DFT results

interstitial O at the interface between SiO2 and Si0.5Ge0.5(001) strained to the Si lattice, 0.8 Å into the Si0.5Ge0.5 from interface 2, bonded to 2 Si at charge 0, bonded to 2 Si at charge -2
functional: HISS
remark: one site in one model; one charge is only metastable; its rebonding leaves an atom further out short of a bond; its depth differs with its charge; the same calculation in HSE06 missed its lab check
thermodynamic charge-state transition energy (-1/-2) from the valence band top of Si0.5Ge0.5: 1.07 eV